Computed values

decomposition of surface-bound Mo(cyclo-CCHCHCHCH)(CO)2(NO) to adsorbed Mo(CO)2(NO) and adsorbed cyclo-CCHCHCHCH on molybdenum (321)
functional: RPBE//rev-vdW-DF2
remark: this method puts whole depositions too far uphill
ΔE_rxn (species adsorbed separately): -0.73 eV

bare (0001) face of ruthenium, reaction C2H5O* + H2O → EtOH + OH* at a full inhibitor layer of ethanol (bound by EtOH → C2H5O* + ½ H2; 5.7 per nm²), lateral cell area: 1.57 nm²
functional: optB88-vdW//r2SCAN+rVV10
remark: r2SCAN+rVV10 missed its lab check on layers' densities and losses
E(adsorbed products) − E(separated reactants): -0.34 eV
energy of the separated products relative to the separated reactants: 0.40 eV
product desorption energy: 0.73 eV